DFT results

With HSE06+D3, we obtain for tetragonal Cl (I4/m) a mean nearest-neighbor separation of 1.971 Å, a unit-cell edge length a of 11.98 Å, a c lattice constant of 4.021 Å and a mean first-shell distance at the Cl site of 1.971 Å.
With r2SCAN, we obtain for Pb2SiGe3 (Imm2) (on the lattice of Sn2SiGe3) a mean nearest-neighbor separation of 2.504 Å and an average distance from the Pb site to its 4 nearest neighbors of 2.744 Å.
With r2SCAN, we obtain for orthorhombic ScZr4Zn (Cmmm) (in the unit cell of ScZr4Mg) a mean nearest-neighbor separation of 3.094 Å and an average distance from the Zn site to its 12 nearest neighbors of 3.240 Å.
With r2SCAN, we obtain for MnAl4 (Im-3m) (on the lattice of MnGa4) a mean nearest-neighbor separation of 2.413 Å and an average distance from the Al site to its 2 nearest neighbors of 2.413 Å.
With r2SCAN, we obtain for orthorhombic AgCNS (-3% (001) biaxial strain, out-of-plane dimension fixed) a mean nearest-neighbor separation of 1.538 Å, a distance from silver to the closest atom in its first coordination shell of 2.172 Å and a distance from Ag to its farthest first-shell neighbor of 2.172 Å.
Calculations on Cu8Ga (I4/mmm) (on the lattice of Pd8Ga) with r2SCAN yield a mean nearest-neighbor separation of 2.706 Å and an average distance from the Cu site to its 12 nearest neighbors of 2.750 Å.
With r2SCAN, we obtain for coloradoite (HgTe) (uniaxial ε_[111] = +3%, ε⊥ = 0) a mean nearest-neighbor separation of 2.874 Å, a distance from mercury to the closest atom in its first coordination shell of 2.874 Å and a distance from Hg to its farthest first-shell neighbor of 2.891 Å.
With HSE06, we obtain for BaSiF6 (R-3m) (+3% uniaxial strain along [0001], other dimensions held) a mean nearest-neighbor separation of 1.837 Å, a distance from barium to the closest atom in its first coordination shell of 2.828 Å and a distance from Ba to its farthest first-shell neighbor of 2.949 Å.